Calculations on the first transition state in the aqueous oxidation of the Si-Si bond of SiHF2-SiH3 (a cluster model of silicon) by H2O2 with HF (3 further explicit waters, etchant at 1 mol/L, its parts already together, multistep oxidation; at this point: Si-O forms and H transfer) with ωB97M-V/SMD//B3LYP-D4 yield a Wiberg index of the scissile Si–Si bond to the leaving group of 0.91, an IAO partial charge of the central Si of 1.30 e, an IAO atomic charge on the departing Si atom of 0.31 e and a Wiberg bond index (WBI) for the incipient Si–O bond of 0.38.

With ωB97M-V/SMD//B3LYP-D4, we obtain for TS2 of Si–Si bond oxidation by HO$_{2}$⁻(aq), SiF$_{3}$–SiH$_{2}$F silicon model cluster (3 further explicit waters, etchant at 1 mol/L, multistep oxidation; at this point: Si-O forms, Si-O breaks and H transfer) a Wiberg index of the scissile Si–Si bond to the leaving group of 0.86, an IAO partial charge of the central Si of 1.61 e and an IAO atomic charge on the departing Si atom of 0.78 e.

With ωB97M-V/SMD//B3LYP-D4, we obtain for the second transition state in the aqueous cleavage of the Si-Si bond of SiH(OSiH3)2-SiH3 (a cluster model of silicon's native oxide) by water (helped by H3PO4) (3 further explicit waters, etchant at 1 mol/L, associative path; at this point: Si-Si breaks and 2 H transfers) a Wiberg index of the scissile Si–Si bond to the leaving group of 0.29, an IAO partial charge of the central Si of 1.56 e and an IAO atomic charge on the departing Si atom of -0.22 e.

With ωB97M-V/SMD//B3LYP-D4, we obtain for the first transition state in the aqueous cleavage of the Si-Si bond of Si(OH)2-Si on an edge of a ten-atom cage cut from silicon and capped with H, as on a (100) face (a cluster model of silicon) by HF with H3O⁺ (3 further explicit waters, etchant at 1 mol/L, its parts already together, associative path; at this point: Si-F forms and 2 H transfers) a Wiberg index of the scissile Si–Si bond to the leaving group of 0.92, an IAO partial charge of the central Si of 1.18 e, an IAO atomic charge on the departing Si atom of -0.02 e and a Wiberg bond index (WBI) for the incipient Si–F bond of 0.22.